First-principles data

| Crystal | Space group | System | Method | Remark | Result |
|---|---|---|---|---|---|
| underdense amorphous InGaZnO$_4$ of density 5.53 g/cm³ | - | O atom (bonded to 1 In, 1 Ga and 2 Zn at 1.85 to 2.55 Å), quenched structure 1, no defects | LAK on r2SCAN geometries | such values missed their lab check; a learned potential made the glass; the sign means little, as η is near 1 | C_Q(¹⁷O) 1.68 MHz |
| amorphous Ga$_2$O$_3$ | - | Ga atom (neighbours O at 1.81, 1.83, 1.86 and 1.91 Å; nearest metal Ga at 3.02 Å; 2.25 Å from the defect) at an O vacancy (charge +1; the missing O was bonded to 3 Ga; nearest metals Ga at 1.9 Å, Ga at 2.3 Å, Ga at 2.5 Å, Ga at 2.7 Å and Ga at 2.9 Å) | DFT (r2SCAN) | not checked against measurements; a learned potential made the glass; the structure isn't a minimum in HSE06; this method's Ga and In couplings were 30 to 70% too small in two measured radicals; the isotropic part lacks core polarization; this form is never the stable one in HSE06 | ⁶⁹Ga Fermi-contact hyperfine constant 54.9 MHz; smallest-magnitude principal value of the ⁶⁹Ga hyperfine tensor 52.4 MHz; ⁶⁹Ga hyperfine principal value (intermediate in magnitude) 52.6 MHz; largest-magnitude principal value of the ⁶⁹Ga hyperfine tensor 59.6 MHz |
| diamond cubic Si | Fd-3m | O$_{i}$–Au$_{Si}$ complex, charge 0, spin 1/2, about Cs symmetry, nucleus: Si with 4 Si at 2.33 to 2.36 Å, 4.72 Å from the atom with the most spin, mean of 2 alike | PBEsol on HSE06 geometries | - | integrated spin magnetization in the atom's Voronoi volume 0.017 electrons |
| monoclinic HfO$_2$ | P2$_1$/c | N$_{i}$–N$_{i}$ complex, charge -2, on the O site with 3 Hf at 2.04 to 2.14 Å, atom: N with 1 N at 1.24 Å and 4 Hf at 2.30 to 2.43 Å, part of the defect | r2SCAN ΔSCF | such values missed their lab check | N 1s XPS chemical shift vs. N on the O site (q = -1) 2.67 eV; initial-state contribution to the N 1s core-level shift relative to substitutional N on the O site in charge state -1 2.65 eV; final-state screening term in ΔE$_B$(N 1s) relative to N_O(q = -1) 0.02 eV |